atomic I adsorbed on Al-terminated θ-CuAl2(001) precovered with 10.9 F per nm² (simulation cell of 1.46 nm² in the surface plane) was studied in rev-vdW-DF2 (remark: the surface itself rearranges; the layer has a lower arrangement that the search missed; the search may have missed a lower arrangement of the layer; may include a further rebuilding of the surface), where its minimum adsorbate–surface I–Al distance equals 2.58 Å.

Within r²SCAN+rVV10, polar orthorhombic (Pca21) ZrO2 with Sc on 12.5% of the cation sites and F on 6.25% of the anion sites (stress-free, one quasi-random Zr28Sc4O60F4 cell, uniform polarization reversal with oxygen crossing the cation planes, through Pbcm) (remark: this method missed its lab check; real films switch at far lower fields) is found to have an intrinsic coercive field from max. dE/dP along the path, forward switching of 12.8 MV/cm and an ideal coercive field from the steepest point of the switching energy profile, backward of 12.8 MV/cm.

an N vacancy near the interface of pseudomorphic Al0.25Ga0.75N on GaN(0001) (6.1 Å into the Al0.25Ga0.75N from interface 1, the Ga face, (0001), of GaN against Al0.25Ga0.75N, at a site bonded to 1 Al + 3 Ga, Fermi level at the VBM of GaN, against N2 molecules) was studied in r2SCAN (remark: one site in one model; not checked against measurements), where its defect formation energy in charge state +3 equals 2.35 eV, its defect formation energy in charge state +2 equals 2.29 eV, its defect formation energy in charge state +1 equals 2.21 eV, its defect formation energy in charge state 0 equals 4.71 eV and its defect formation energy in charge state -1 equals 7.46 eV.

Within optB86b-vdW, a 5-layer stack of WS2 in AbA CaC AbA CaC AcA stacking (sites lettered from the bottom, anions in capitals) (remark: not checked against measurements) is found to have a V_2 − V_1 (mean electrostatic potential at each layer's atoms, layers numbered from the bottom) of 63.9 mV, a V_3 − V_2 (mean electrostatic potential at each layer's atoms, layers numbered from the bottom) of -56.2 mV, a V_4 − V_3 (mean electrostatic potential at each layer's atoms, layers numbered from the bottom) of 56.0 mV and a V_5 − V_4 (mean electrostatic potential at each layer's atoms, layers numbered from the bottom) of -7.3 mV.

[Pb(C5H7O2)(H2O)3]⁺ in aqueous solution (roughly square pyramidal, singlet, ligand bound by 2 carbonyl O; ligand, in any protonation state: acetylacetonate) was studied in ωB97M-V/SMD//B3LYP-D4 with no outer waters, where its Pb IAO atomic charge equals 1.30 e, its intrinsic atomic orbital charge on the acetylacetonate ligand equals -0.55 e, its mean net charge per inner-sphere water molecule in the intrinsic atomic orbital basis equals 0.08 e and its IAO partial charge of the most positively charged hydrogen atom equals 0.425 e.

octafluorocyclobutane adsorbed on a free sheet of graphene (molecular adsorbate, areal density 0.77 nm⁻²) was studied in r²SCAN+rVV10, where its d_min(F_ads···C_surf), nonbonded equals 3.07 Å.

The etch step *WCl4 + *Cl → WCl5(g) (the W is an adatom, and takes Cl from the terrace) on W(110) whose terrace holds 5.3 Cl atoms per nm² (lateral cell area of 1.13 nm²) was studied in rev-vdW-DF2//r²SCAN+rVV10 (remark: not checked against measurements; the open-shell product is less sure), where its E_rxn to the isolated products equals 5.49 eV and its reaction energy of the product desorption step equals 5.10 eV.

Within HSE06, the (Sn_{Si}–O_{i}) defect complex in α-quartz silica (charge +2, spin 1, about C1 symmetry, nucleus: Sn with 5 O at 1.88 to 2.39 Å, part of the defect, 3.42 Å from the atom with the most spin) is found to have a N↑ − N↓ in the atom's Voronoi cell of 0.000 electrons.

The reaction Si-O + NH3 → Si-NH2 + H-O of one molecule with one Si-O bond in amorphous Si4O5N2 network (one bond chosen as representative, 1.61 Å long, coordination 3 O + 1 N at the attacked Si and 2 Si at the leaving O, angle at that O 131°) was studied in PBE0-D3(BJ) on r²SCAN+rVV10 geometries (remark: the same calculation in r2SCAN+rVV10 missed its lab check on reaction energies; a learned potential made the glass; the attacked bond doesn't fully break), where its ΔE_rxn (vs. free molecule + empty glass, negative = favourable) equals 1.53 eV.

Within HSE06 on r²SCAN geometries, GaN (gallium nitride) (space group P63mc) (wurtzite, under hydrostatic tensile stress) (remark: not checked against measurements) is found to have an ideal strength under isotropic triaxial tension (estimated at the strain of the r²SCAN stress peak) of 32.0 GPa.

Within PBEsol, a single W adatom on the Cu(110) surface (remark: the same calculation in r2SCAN+rVV10 missed its lab check on metal adatoms; the adatom is metastable, as it's lower once it enters or rearranges the surface; functionals disagree on its spin) is found to have an adatom adsorption energy E_ads (gas-phase atom as zero, negative if bound) of -4.842 eV.

TiSi (titanium monosilicide) (space group Pnma) (at stoichiometry) was studied in PBEsol + transition-state theory with r²SCAN vibrations (remark: the same calculation in r2SCAN missed its lab check on diffusion in compounds; leaves out a mechanism that could be faster; a lower path may exist), where its Arrhenius activation energy of the a-axis mass-transport diffusion coefficient of complete formula units (not a tracer coefficient) at 300 °C equals 5.73 eV, its base-10 logarithm of the formula-unit diffusion coefficient for net, non-tracer transport parallel to a, in cm²/s, at 100 °C equals -75.8, its base-10 logarithm of the formula-unit diffusion coefficient for net, non-tracer transport parallel to a, in cm²/s, at 300 °C equals -48.8 and its base-10 logarithm of the formula-unit diffusion coefficient for net, non-tracer transport parallel to a, in cm²/s, at 400 °C equals -41.3.

Within HSE06 on r²SCAN geometries, an O atom (bonded to 4 In; 3.47 Å from the defect) at interstitial H (charge +1; as a hydroxyl; nearest metals In at 2.6 Å, In at 2.6 Å, In at 2.7 Å, In at 3.2 Å and In at 3.5 Å) in a-In–Ga–Zn–O with cation ratio In:Ga:Zn = 4:1:1 (remark: such values missed their lab check; a learned potential made the glass; the structure isn't a minimum in HSE06) is found to have a ¹⁷O QCC (C_Q) of 2.87 MHz.

Ce-doped polar orthorhombic Hf0.5Zr0.5O2 (Pca2₁) with Ce on 6.25% of cation sites ((001) film, +2% biaxial strain, Hf15Zr15Ce2O64 SQS cell, single domain, axis 1 = long axis, axis 3 ∥ P (fluorite reference)) was studied in LDA (remark: not checked against measurements), where its elastic constant C11 equals 310 GPa, its elastic constant C22 equals 375 GPa, its elastic constant C33 equals 344 GPa, its elastic constant C23 equals 120 GPa, its elastic constant C13 equals 99 GPa and its elastic constant C12 equals 110 GPa.

MoO2_ads → MoO_ads + O_ads on silicon-terminated tetragonal MoSi2(112) was studied in rev-vdW-DF2 (remark: a much lower path may exist), where its Mo-O bond length in the transition state (breaking bond) equals 2.21 Å, its ν_imag of the transition state (magnitude, slab frozen) equals 101 cm^-1, its q_ads(TS), net Bader charge equals -2.03 e and its zero-point vibrational energy correction to the forward reaction barrier equals -0.02 eV.

The reaction Zr(C2H5)* + F* + C2H6(g) → Zr(C2H5)2* + HF(g) at a top Zr atom (originally bonded to 6 F) on β-ZrF4 (100) facet (lateral cell area of 1.54 nm²) was studied in RPBE//r²SCAN+rVV10 (remark: not checked against measurements), where its reaction energy of the ligand's uptake equals 3.33 eV.

An In atom (bonded to 5 O and 1 H; to 5 O without the defect; 2.17 Å from the defect) at an O vacancy holding one H (charge +1; as H on metal; the missing O was bonded to 3 In and 1 Zn; nearest metals In at 1.9 Å, In at 2.5 Å, In at 2.5 Å, Zn at 2.6 Å and In at 3.3 Å) in a-In–Ga–Zn–O with cation ratio In:Ga:Zn = 5:1:3 was studied in r2SCAN (remark: such values missed their lab check, which had only other elements; a learned potential made the glass; includes a lasting rearrangement of the glass; the sign means little, as η is near 1), where its C_Q (e²qQ/h) of ¹¹⁵In equals 248 MHz and its EFG tensor asymmetry equals 0.99.

a two-atom system of uncharged He and B in free space (energetically most favorable electronic state identified) was studied in scalar-relativistic r²SCAN, where its energy gap between the two lowest electronic configurations found at 0.35 Å equals 0.32 eV, its energy gap between the two lowest electronic configurations found at 0.4 Å equals 0.49 eV, its energy gap between the two lowest electronic configurations found at 0.45 Å equals 0.61 eV, its energy gap between the two lowest electronic configurations found at 0.5 Å equals 0.68 eV, its energy gap between the two lowest electronic configurations found at 0.6 Å equals 0.70 eV and its energy gap between the two lowest electronic configurations found at 0.7 Å equals 0.61 eV.

The removal of one surface atom as TiF4(g) on initially bare (110)-oriented rutile TiO2 after a surface uptake of 7.8 × 10¹⁴ HF/cm² (lateral cell area of 1.15 nm²) was studied in RPBE//r²SCAN+rVV10 (remark: not checked against measurements; a rebuilt layer, which a real surface needn't reach; an upper bound; sensitive to the slab's thickness), where its energy of removal at the most favourable site found, using surface ligands where any are needed equals -0.50 eV.

diffusion of the Ge interstitial or interstitialcy along the Σ5 (310)[001] symmetric tilt grain boundary in diamond-cubic Si (charge 0) was studied in HSE06 (remark: not checked against measurements), where its Em along [001] equals 0.95 eV, its Em along [1-30] equals 0.77 eV, its lowest-direction migration energy relative to bulk equals 0.08 eV and its migration barrier in the easiest direction minus the bulk's, plus the segregation energy equals -1.36 eV.

Within ωB97M-V//r²SCAN+rVV10, the reaction BCl3(g) + H* → BCl2* + HCl(g) (exchange with a surface group; the two bonds swap partners) at a surface Ge atom on H/Ge(110) (1.36 nm² slab cell) (remark: not checked against measurements) is found to have an energy barrier measured from the adsorbed state of 2.03 eV, a transition-state energy relative to the separated reactants of 1.70 eV, a barrier for the back reaction of the adsorbed products of 1.16 eV and an overall activation energy, largest rise from any state to a later one, with desorption included of 2.03 eV.

Within RPBE//rev-vdW-DF2, the reaction chd* → cyclo[CH2CHCHCHCHCH]* + H* on Si-terminated C49-TiSi2(021) (axes a < c < b) (chd: 1,3-cyclohexadiene) (remark: not checked against measurements; the surface itself rearranges) is found to have an energy of reaction with all species adsorbed separately of 0.29 eV.

Within PBEsol ΔSCF on r²SCAN geometries, Al_{Zr} in m-zirconium dioxide (charge -1, atom: Zr with 7 O at 2.06 to 2.31 Å, 3.6 Å from the defect) (remark: such values missed their lab check, which had only other elements) is found to have a binding-energy shift of the Zr 3d photoemission peak from its position in the defect-free material of -0.36 eV.

Within transition-state theory on rev-vdW-DF2//r²SCAN+rVV10, the reaction AcOH → C2H3O* + O* + H* (in which further bonds part too; AcOH = acetic acid) on clean Mo(110) (1.12 nm² surface unit cell, gas-phase pressure of 10 Pa) (remark: this method missed its lab check on sticking probabilities; other bonds change too) is found to have a common logarithm of the rate coefficient for the reverse process (per second) at 250 °C of -14.6.

Within LAK on r²SCAN geometries, an O atom (bonded to 2 In and 2 Ga; 3.09 Å from the defect) at interstitial H (charge +1; as a hydroxyl; nearest metals Zn at 2.3 Å, In at 2.6 Å, Ga at 2.6 Å, Zn at 2.7 Å and In at 3.0 Å) in amorphous InGaZnO4 generated with a cooling rate of 270 K/ps (remark: such values missed their lab check; a learned potential made the glass) is found to have a ¹⁷O QCC (C_Q) of 2.78 MHz.

Within PBEsol ΔSCF on r²SCAN+rVV10 geometries, a C atom (bonded to 2 H, and to O and Al of the surface) of intact adsorbed CH2 on amorphous Al2O3 with a surface OH density of 7.2 nm⁻² (coverage 0.90 × 10¹⁴ cm⁻²) (remark: one small patch, and a learned potential made the glass; the surface is metastable, as it has a lower form; at best metastable, as a reacted form is lower; a bond of the surface opens) is found to have a C 1s BE (vs. E_vac of the adsorbate-free surface, one-point calibration to experiment) of 290.38 eV.

solid Y(iPr-guan)3 (molecular crystal, SG P-1, 2 f.u./primitive cell) was studied in rev-vdW-DF2 (remark: this method missed its lab check on differences between like compounds; probably too high, as the crystal has no thermal expansion or disorder), where its entropy of sublimation at 298 K and 1 bar equals 260 J/(mol K).

free-standing Janus WSSe ML (2H) containing C at one S site was studied in HSE06 (remark: such values missed their lab check), where its (2-/-) level relative to the valence band maximum equals 2.62 eV, its (2-/-) level's depth below the conduction band minimum equals -0.38 eV and its ε(-1/-2) − E_vac equals -3.20 eV.

Within r2SCAN, interstitial O at the Σ11 (113)[1-10] symmetric tilt grain boundary in fluorite CoSi2 (one solute per 0.94 nm² of boundary area) (remark: not checked against measurements) is found to have an E_seg,min (bulk interstitial reference in CoSi2, negative = bound) of -1.16 eV.

Within r2SCAN, an In atom (bonded to 5 O; 3.28 Å from the defect) at interstitial H (charge -1; as H on metal; nearest metals Zn at 1.6 Å, Zn at 1.7 Å, Ga at 3.1 Å, In at 3.3 Å and In at 3.3 Å) in a-In–Ga–Zn–O with cation ratio In:Ga:Zn = 3:1:2 (remark: not checked against measurements; a learned potential made the glass; usually not the lowest form at this charge; without the cell's charged background, about 0.2 eV higher per unit of positive charge; with the core hole its sign may differ) is found to have an initial-state In 1s core-level binding energy shift relative to the In average in the defect-free film of -0.12 eV and a ΔEB(In 1s, initial state) with respect to the same site in the defect-free cell of -0.02 eV.

Within r2SCAN, a V_O filled by one H in amorphous In-Ga-O, In:Ga = 1:5 (H bound to a pair of Ga atoms at distances of 1.55 and 2.04 Å, q = -1, no O closer to H than the one at 2.47 Å) (remark: a learned potential made the glass; this method's wavenumbers just missed their lab check) is found to have a highest harmonic wavenumber of H of 1966 cm^-1 and a Bader charge of H of -0.40 e.

the vapor-phase ligand metathesis of SnCl2 with Si2H6 giving SnHCl and SiH3SiH2Cl was studied in CCSD(T)//ωB97X-D3(BJ) (remark: not checked against measurements; its basis overbinds saddles with such heavy atoms, so the barrier is probably too low), where its enthalpic barrier at 298 K from infinitely separated reactants along the singlet reaction path equals 75.5 kJ mol⁻¹.